{"formula": "interstitial C at the coincidence interface of Al-terminated θ-CuAl2(001) with N-terminated WC-type TaN(0001)", "case": "one solute atom per 1.08 nm², matched at 3:15 surface cells, rotated by 15°, TaN strained by 0.1% and -3.7%", "xc": "RPBE", "remark": "not checked against measurements; an idealized interface, with no sites tried inside the TaN", "energy of the solute at its most stable segregation site minus that at an interstitial site in bulk CuAl2 [eV]": -0.48}